Simulation summary

We ran WC on K2YScTe8 (P422) (remark: doubtful: it includes the strain energy of another functional's geometry) and found that its alloy formation enthalpy from the P4/nbm parent compounds KScTe<sub>4</sub> and KYTe<sub>4</sub> is 0.241 meV per atom.
We ran BEEF-vdW on NbAu<sub>4</sub>(10-11) surface (R-3m) (thickness t = 10.0 Å) and found that its N(E) within ~0.2 eV of E<sub>F</sub> is 0.419 states/eV per atom.